Computed values

According to LC-ωPBE-D3(BJ)/SMD//B3LYP-D4 with no outer waters, Ge(OH)4 + C7H6O3 = Ge(C7H5O3)(OH)3(H2O) (aqueous) (ligand, in any protonation state: salicylate) (remark: not checked against measurements, and ωB97M-V/SMD's mean absolute error on binding constants is 9.3 log units) has a log K at 25 °C of -6.2.